Calculations on Ca(NH<sub>3</sub>)(H<sub>5</sub>BN)<sub>2</sub> (P2<sub>1</sub>/c, #14) with r2SCAN+rVV10 yield an interlayer d-spacing of the bulk of 8.96 angstrom and a distance of closest approach between atoms of different layers of 2.01 angstrom.
With r²SCAN, we obtain for the K<sub>2</sub>SbF<sub>5</sub>(001) surface (Cmcm, #63) (outermost layer 2 F, subsurface K<sub>2</sub>SbF) an outward displacement of the outermost F atoms relative to the slab centre of -0.34 angstrom.
With r2SCAN with HSE06 band edges, we obtain for Al on Mg's site in clinoenstatite (MgSiO3) (P21/c) (site 4e at 0.25 0.65 0.47) a no. of unpaired electrons for defect charge +1 of 0.00, a no. of unpaired electrons for defect charge 0 of 1 and a no. of unpaired electrons for defect charge -1 of 0.00.
Calculations on the (001) surface of Mg2FeTeO6 (P1) (ending in Mg over 3 O and Te, from the bulk band edges) with r2SCAN+U yield a CBM depth below vacuum of 2.85 eV.